Q: What does HSE06//r2SCAN+rVV10 give for the surface formed by adsorbing HCl on bare Cu₂O(111) at an areal density of 14.5 nm⁻² (1.24 nm² surface cell) (remark: a rebuilt layer, which a real surface needn't reach)?
A: The ΔE_vac vs. the unmodified surface (referenced to the potential deep in the slab) is 0.74 eV.